Calculated properties

crystal, symmetry, case, functional, remark, result
"loss of one H atom from adsorbed NH2N to the Mo(110) surface, leaving NHN* and H*", -, -, optB88-vdW//rev-vdW-DF2, the same calculation in rev-vdW-DF2 missed its lab check, activation barrier from the adsorbed reactant 1.12 eV
reaction Nb(CH3)3Cl2* + H* → Nb(CH3)3Cl* + HCl* on Si-terminated NbSi2(10-12), -, -, r2SCAN+rVV10//rev-vdW-DF2, this method puts whole depositions too far uphill, reaction energy (each species adsorbed separately) 1.06 eV
gas-phase reaction TaF4(NMe2) → TaF4 + NMe2, -, -, a collision-limit estimate on PBE0-D3(BJ), not checked against measurements, log10 of an upper bound on the high-pressure rate constant in s⁻¹ (200 °C) -18.4; log10 of an upper bound on the high-pressure rate constant in s⁻¹ (300 °C) -11.8; log10 of an upper bound on the high-pressure rate constant in s⁻¹ (400 °C) -7.2
amorphous Ga-Zn oxide (Ga:Zn = 1:2), -, "Zn atom (neighbours O at 1.85, 1.94 and 2.09 Å; H at 1.83 Å; nearest metal Zn at 2.69 Å; 1.83 Å from the defect) at an O vacancy holding two H (charge +2; as one H on metal and a hydroxyl; the missing O was bonded to 1 Ga and 3 Zn; nearest metals Ga at 1.9 Å, Zn at 1.9 Å, Zn at 2.1 Å, Zn at 2.8 Å and Zn at 3.3 Å)", HSE06 ΔSCF on r2SCAN geometries, "not checked against measurements; a learned potential made the glass; without the cell's charged background, about 0.2 eV higher per unit of positive charge", core-level Zn 2p binding-energy shift (relative to its element's mean in the defect-free film) 0.51 eV
"cubic GaN (110) slab model (rock salt, Fm-3m, 16 cation layers, no substrate)", -, adsorbate-free, r2SCAN+rVV10, not checked against measurements; the k-mesh can miss a band edge, "electron affinity (from the bulk band edge, mean of both faces) 4.56 eV"
gaseous cod, -, "name: 1,5-cyclooctadiene", r2SCAN-D4//ωB97X-D3(BJ), this method's mean absolute error is over its lab check's limit, vertical ionization energy 8.43 eV
monoclinic HfO2, P2_1/c, "iron at an interstitial site, charge 0, spin 1, about C1 symmetry, nucleus: Hf with 7 O at 2.10 to 2.24 Å and 1 Fe at 2.73 Å, 2.73 Å from the atom with the most spin", DD-PBE0 on HSE06 geometries, "hardly checked against measurements for such a metal; the orbital term is left out, and may be large; the isotropic part lacks core polarization", isotropic ¹⁷⁷Hf hyperfine coupling a -2.17 MHz; axial ¹⁷⁷Hf hyperfine coupling b (A∥ = a + 2b) -2.42 MHz
amorphous InGaZnO4 of low density (4.75 g/cm³), -, "O atom (neighbours Zn at 1.90 Å (which has 5 O), In at 2.01 Å (4 O), In at 2.03 Å (5 O)), defect-free, quenched sample 2", LAK ΔSCF on r2SCAN geometries, not checked against measurements; a learned potential made the glass, core-level O 1s binding-energy shift (relative to its element's mean in the defect-free film) -0.66 eV
an isolated pair of neutral Ge and Rh atoms, -, "lowest electronic state found, head-on collision, by centre-of-mass energy", scalar-relativistic LDA, not checked against measurements, distance of closest approach (at 1000 eV) 0.622 Å; distance of closest approach (at 3000 eV) 0.4506 Å
clean (100)-oriented TiN surface, -, "reaction [C4H9S]* + MoCl5 → Cl* + [C4H9S]MoCl4 at a full inhibitor layer of butanethiol (bound by BuSH → C4H9S* + ½ H2; 5.6 per nm²), less one molecule per cell,, at a gas pressure of 10 Pa, in a 1.78 nm² simulation cell", transition-state theory on rev-vdW-DF2//r2SCAN+rVV10, "not checked against measurements; from a constrained structure, not a true saddle; the adsorbed precursor is ionized, so this holds only at about one per cell; the reference layer relaxed to a lower form; the top may be a constrained point on the way into the layer; with estimated vibrations", Arrhenius activation energy of the reaction from the adsorbed state (400 °C) 0.92 eV; log10 of the rate constant of the reaction from the adsorbed state in s⁻¹ (400 °C) 5.3
amorphous WO3 with 4.1 OH per nm² (a model of tungsten's native oxide), -, "reaction O-H* + MoO2Cl2 → O-MoO2Cl* + HCl at a full inhibitor layer of butanethiol (bound by BuSH + OH* → C4H9S* + H2O; 4.1 per nm²), less one molecule per cell,, 1.46 nm² cell, gas at 10 Pa", transition-state theory on HSE06-D3(BJ)//r2SCAN+rVV10, not checked against measurements; one patch of a glass that a learned potential made; with estimated vibrations, log10 of the rate constant of the reaction from the adsorbed state in s⁻¹ (400 °C) 4.1
Gd substituting for Hf at the 180° domain wall on (010) in ferroelectric orthorhombic (Pca2_1) HfO2, -, "defect of charge -1 at (0, 0, 0) in paraelectric parent coordinates, one per 53 Å² of Pbca-like wall, tetragonal pattern inverted, polar layers unshifted", LDA on r2SCAN+rVV10 geometries, "not checked against measurements; uncorrected for its images' field, which can attract the wall", binding energy to the wall (positive if they attract) 0.045 eV; size of its energy difference between the two domains 0.000 eV
reaction Al(CH3CH(CH2)CH3)2(CH3)* → Al(CH3CH(CH2)CH3)(CH3)* + CH3CH(CH2)CH3* on Al-terminated Al3Ti(110), -, -, r2SCAN+rVV10//rev-vdW-DF2, this method puts whole depositions too far uphill, reaction energy (each species adsorbed separately) -0.28 eV
reaction Rh(acac)3* → Rh(CH3C(O)CHC(CH2)O)(acac)2* + H* on Rh(111) precovered with 15.9 Si per nm², -, "1.57 nm² cell, acac: acetylacetonate", harmonic transition-state theory on RPBE//rev-vdW-DF2, "the reactant is unbound in this method, so this means little", log10 of the forward rate constant in s⁻¹ (200 °C) -12.5; log10 of the forward rate constant in s⁻¹ (300 °C) -8.4; log10 of the forward rate constant in s⁻¹ (400 °C) -5.4
"thermal ALD of TiSi2 on Si-terminated C54-TiSi2(111) from Ti(N(CH3)2)4, then SiCl4, then H2", -, "doses: 10 Pa for 2 s then 100 Pa for 10 s then 100 Pa for 10 s, with 5 s purges", a mean-field microkinetic model on r2SCAN+rVV10//rev-vdW-DF2 (worse than guessing on published processes), "this model missed its lab check; growth from the precursor alone may be false; the model has no sink for the precursor's carbon, so any that stays limits growth; saturation is unsure, as dense layers rebuild the surface; no growth of TiSi2, with solid C favoured; that may be false, as this functional puts deposition too far uphill", net Si growth per cycle (100 °C) 0.00 atoms/nm²; net Ti growth per cycle (100 °C) 0.00 atoms/nm²
In-Ga-O in the amorphous phase (In:Ga at. ratio 2:1), -, "Ga atom (neighbours O at 1.82, 1.86 and 1.96 Å; nearest metal In at 2.84 Å; 2.68 Å from the defect) with the most spin in its sphere at an O vacancy holding one H (charge 0; as H on metal; the missing O was bonded to 2 In and 1 Ga; nearest metals In at 1.9 Å, In at 2.0 Å, Ga at 2.7 Å, In at 3.4 Å and In at 3.6 Å)", HSE06 on r2SCAN geometries, a learned potential made the glass; it may ionize in a larger cell; this form is never the stable one in HSE06, net s spin on the atom (in its PAW sphere) 0.117 electrons; net p spin on the atom (in its PAW sphere) 0.125 electrons; net d spin on the atom (in its PAW sphere) 0.011 electrons
a-SiO2 (4.1 OH/nm²), -, "inhibitor layer of butyltrihydroxysilane (bound by Si(nBu)(OH)3 + H* → SiC4H11O2* + H2O), lateral cell area: 1.45 nm²", r2SCAN+rVV10, this method missed its lab check on layers' densities and losses; one patch of a glass that a learned potential made; the slab has a lower form, reaction energy per added molecule (from 0 to 0.7 per nm²) -1.05 eV; reaction energy per added molecule (from 0.7 to 1.4 per nm²) -0.76 eV; reaction energy per added molecule (from 1.4 to 2.1 per nm²) -0.75 eV; reaction energy per added molecule (from 2.1 to 2.8 per nm²) -0.77 eV; reaction energy per added molecule (from 2.8 to 3.4 per nm²) -0.40 eV
"ZrO2:Gd,F (P21/c monoclinic) with 6.25% cation-site Gd and 3.12% anion-site F", -, "fully relaxed Zr30Gd2O62F2 supercell, one special quasi-random structure", HSE, not checked against measurements, mean optical permittivity 4.42
Br atom elimination from FeBr2 upon gas-phase electron capture to leave the FeBr⁻ anion, -, -, ωB97M-V//ωB97X-D3(BJ), not checked against measurements, thermochemical threshold energy at 0 K 2.30 eV
"freestanding Hf0.5Zr0.5O2 membrane with (100) faces and 16 cation layers, derived from the tetragonal P42/nmc polymorph", -, "indices defined for lattice constants 3.6, 3.6, 5.2 Å, hafnium and zirconium occupying alternate planes, nothing adsorbed", r2SCAN+rVV10, not checked against measurements, "mean bond length in cation layer 1 (counted from the surface, mean of both faces) 2.108 Å; mean bond length in cation layer 2 (counted from the surface, mean of both faces) 2.138 Å; mean bond length in cation layer 3 (counted from the surface, mean of both faces) 2.109 Å; mean bond length in cation layer 4 (counted from the surface, mean of both faces) 2.144 Å; mean bond length in cation layer 5 (counted from the surface, mean of both faces) 2.131 Å; mean bond length in cation layer 6 (counted from the surface, mean of both faces) 2.150 Å"
the gas-phase dissociative ionization e⁻ + GaMe2(OAc) → GaMe(OAc) + CH3⁺ + 2 e⁻, -, -, PBE0-D3(BJ)//ωB97X-D3(BJ), not checked against measurements, thermochemical threshold energy at 0 K 13.22 eV
"loss of one Cl atom from adsorbed SiCl2CH3 to the Cu(111) surface, leaving SiClCH3* and Cl*", -, -, optB88-vdW//rev-vdW-DF2, the same calculation in rev-vdW-DF2 missed its lab check, activation barrier from the adsorbed reactant 0.29 eV
MoCl5 adsorbed on Si-terminated Mo3Si(110) precovered with 5.2 I per nm², -, 1.35 nm² cell, optB88-vdW//rev-vdW-DF2, the same calculation in rev-vdW-DF2 missed its lab check on clean surfaces; an adsorbed state may be short-lived, adsorption energy (negative if bound) -1.86 eV
(2×1)-reconstructed Si(100) carrying one H on every dimer atom, -, "etch step (*Si)Si(OH)3 + H2O2(g) → *Si(OH) + Si(OH)4(g) (H2O2 breaking the last Si-Si back bond; once the site has reacted with 2 H2O), lateral cell area of 1.18 nm²", RPBE//r2SCAN+rVV10, r2SCAN+rVV10 missed its lab check on barriers; a lower path may exist, activation barrier (from the adsorbed state) 1.03 eV; transition-state energy (relative to the separated reactants) 0.91 eV; reverse barrier (from the adsorbed products) 6.12 eV